- Ti3Ru2Sn3 (P-62m), (10-10) surface, 6.3 Å film: AM05 N(E) within ~0.2 eV of E_F 0.882 states/eV per atom
- Au6GeBi2 (P-3m1), (0001) surface, 17.4 Å film: GGA-PBEsol average distance from each atom to its closest neighbor 2.701 Å, slab thickness between the outermost nuclei 15.89 Å, smallest interatomic separation 2.555 Å
- IrSn2 intermetallic (Fm-3m), Sb_Sn, 1 in 16: r²SCAN unit-cell parameter a 6.369 Å, mean distance between the dopant and its 4 nearest neighbours 2.736 Å, change in cell volume per atom 0.328 %
- gallium tin iodide Ga2SnI6 (R3), freestanding sheet, 4 layers: HISS CBM depth below vacuum 3.41 eV